Crystal & Case & Theory & Remark & Atomic spin population (Voronoi partitioning) [electrons] \\
\hline
Si & interstitial Cd atom, charge +1, spin 1/2, about Td symmetry, nucleus: Si with 4 Si at 2.36 Å, 7.08 Å from the atom with the most spin, mean of 4 alike & r2SCAN on HSE06 geometries & this charge is never the stable one; probably depends on the cell's size & 0.001 \\
zinc-blende Si0.5Ge0.5 & Si vacancy, an ordered alloy, charge -2, spin 1, about C3v symmetry, nucleus: Si with 4 Ge at 2.40 to 2.44 Å, 2.44 Å from the atom with the most spin, mean of 6 alike & r2SCAN on HSE06 geometries & the ground state is unsure & 0.056 \\